Computed values

1. C_i near SiO₂/4H-SiC on the polar (0001) and (0001̄) faces (model 3), 0.9 Å into the amorphous SiO2 from interface 1, the Si face, (0001), of 4H-SiC against SiO2, bonded to 1 C + 1 H at charge +2, bonded to 1 C + 1 H + 1 Si at charge -2: HISS (remark: one site in one model; the defect moves or rebonds away from this site; the same calculation in HSE06 missed its lab check) thermodynamic charge-state transition energy (+2/+1) measured from the valence band top of 4H-SiC 0.62 eV, thermodynamic charge-state transition energy (+1/0) measured from the valence band top of 4H-SiC 1.34 eV